Simulation summary

According to GGA-PBEsol, CdIn2SiO6 (R3, no. 146) (at the lattice parameters of ZnIn2SiO6) (remark: without LO-TO splitting) has a highest Γ-point phonon frequency of 747 cm⁻¹.
At the DFT-LDA level, K3H2F (P-3m1, no. 164) shows a V/N of 19.2 Å3/atom.